Simulation summary

In4BAs2PSb2 in No. 8 (biaxially strained by -0.8% in the (001) plane) was studied in r2SCAN meta-GGA, where its energy relative to the unstrained cell equals 1.172 meV/atom and its mean in-plane stress, positive in tension equals -0.883 GPa. SnLiAs in No. 166 (biaxially strained by -3% in the (10-10) plane) was studied in PET-OMAD-S (machine-learned potential), where its energy relative to the unstrained cell equals 8.770 meV/atom and its mean in-plane stress, positive in tension equals -2.227 GPa. hexagonal lanthanum(III) oxide in No. 164 (-3% [11-20] uniaxial strain) was studied in DFT (PBEsol), where its energy relative to the unstrained cell equals 4.359 meV/atom and its uniaxial stress, positive in tension equals -2.892 GPa. Within SOGGA, ordered In0.25Ga0.5Al0.25As in No. 25 (biaxially strained by +1.6% in the (100) plane) is found to have an energy relative to the unstrained cell of 5.080 meV/atom and a mean in-plane stress, positive in tension of 2.173 GPa.